Computed values

crystal & symmetry & case & theory & remark & result \\
\hline
(100) tetragonal AlZn2Mg2 surface & P4/mbm & 9.9 Å thin film & r²SCAN & - & DOS near EF (about ±0.2 eV) 0.398 states/eV per atom \\
tetragonal Al5Ni4Ti & P4/mmm & - & PBEsol & - & DOS near EF (about ±0.2 eV) 0.492 states/eV per atom; modulus of rigidity (Hill average) 84.68 GPa; Young's modulus (Voigt–Reuss–Hill average) 215.5 GPa; elastic constant C11 227.6 GPa; elastic constant C12 121.4 GPa; elastic constant C13 125.8 GPa \\
tetragonal NiCoRu & I4mm & - & HSE06 & - & DOS near EF (about ±0.2 eV) 0.382 states/eV per atom; spin polarization P close to the Fermi level -22.79 %; maximum local spin moment 2.137 Bohr magnetons \\
(100) tetragonal GaNi4Pt4 surface & I4/mmm & 7.8 Å thin film & LDA & - & DOS near EF (about ±0.2 eV) 1.583 states/eV per atom; spin polarization P close to the Fermi level -35.04 %; maximum local spin moment 0.460 Bohr magnetons \\
(110) tetragonal Rh2MoTi3 surface & P4/mmm & 4.4 Å thin film & LDA & doubtful & DOS near EF (about ±0.2 eV) 1.192 states/eV per atom \\
hexagonal IrRu3 & P-6m2 & - & vdW-DF-cx & - & DOS near EF (about ±0.2 eV) 0.768 states/eV per atom; average Fermi velocity 6.071 10⁵ m/s \\
CuHfSc2 & - & (110) film, thickness ≈ 9 Å, indices referred to the ordered cell, Au substituted for the outermost Cu & LDA & - & DOS near EF (about ±0.2 eV) 1.063 states/eV per atom \\
TiPt4 & Imma & (001) surface, 14.0 Å film & vdW-DF-cx & - & DOS near EF (about ±0.2 eV) 0.840 states/eV per atom \\
PdPb2 & - & (100) film, about 14 Å thick, with Sn for the outermost Pb & LDA & doubtful & DOS near EF (about ±0.2 eV) 0.595 states/eV per atom \\
(10-10) hexagonal Al3RhSc3Si2 surface & P-62m & 22.8 Å thin film & r²SCAN & - & DOS near EF (about ±0.2 eV) 0.346 states/eV per atom \\
Ca2Pd2Cu & Immm & - & HSE06 & - & DOS near EF (about ±0.2 eV) 0.263 states/eV per atom \\
Co2Ir3W & - & (110) film, thickness ≈ 8 Å, indices referred to the ordered cell & BEEF-vdW & - & DOS near EF (about ±0.2 eV) 1.353 states/eV per atom; spin polarization P close to the Fermi level -26.85 %; maximum local spin moment 1.782 Bohr magnetons \\
Zr6MoAg & C2/m & - & HSE06 & - & DOS near EF (about ±0.2 eV) 0.822 states/eV per atom \\
tetragonal ordered PdIn0.75Al0.25 & P4/mmm & - & SOGGA & - & DOS near EF (about ±0.2 eV) 0.342 states/eV per atom \\
(110) cubic TcCs2Br6 surface & Fm-3m & 7.4 Å thin film & HSE06 & doubtful: the average over energy may be far from the value at the Fermi level itself, and can even change the other way & DOS near EF (about ±0.2 eV) 0.508 states/eV per atom \\
(110) monoclinic Al4CuCo3 surface & P2/m & 4.6 Å thin film & r²SCAN & - & DOS near EF (about ±0.2 eV) 0.440 states/eV per atom; spin polarization P close to the Fermi level -17.45 %; maximum local spin moment 0.965 Bohr magnetons \\
(110) tetragonal Pd8Rh surface & I4/mmm & 17.4 Å thin film & r²SCAN & - & DOS near EF (about ±0.2 eV) 2.064 states/eV per atom \\
Ba & - & (0001) film, about 14 Å thick & vdW-DF-cx & - & DOS near EF (about ±0.2 eV) 1.416 states/eV per atom \\
(11-20) rhombohedral AuCaBa2 surface & R3m & 8.9 Å thin film & HISS & - & DOS near EF (about ±0.2 eV) 0.992 states/eV per atom \\
Al3PtCo2 & - & (110) film, thickness ≈ 8 Å, indices referred to the ordered cell & PBEsol & - & DOS near EF (about ±0.2 eV) 0.656 states/eV per atom; spin polarization P close to the Fermi level -20.10 %; maximum local spin moment 0.783 Bohr magnetons \\
ZnAg4Ca5 & - & (101) film, ~7 Å thick ({510} of the parent cubic lattice) & N12 & - & DOS near EF (about ±0.2 eV) 0.651 states/eV per atom \\
tetragonal AgAuMn & I4mm & - & r²SCAN & - & DOS near EF (about ±0.2 eV) 0.295 states/eV per atom; average Fermi velocity 8.620 10⁵ m/s; spin polarization P close to the Fermi level -11.27 %; maximum local spin moment 4.067 Bohr magnetons \\
(100) monoclinic Ag8AuPt2 surface & C2/m & 21.0 Å thin film & r²SCAN & - & DOS near EF (about ±0.2 eV) 0.320 states/eV per atom \\
Ru3Ti5 & - & (110) film, thickness of about 9 Å, with substitution of the outermost Ru by Ni & SOGGA & - & DOS near EF (about ±0.2 eV) 0.967 states/eV per atom \\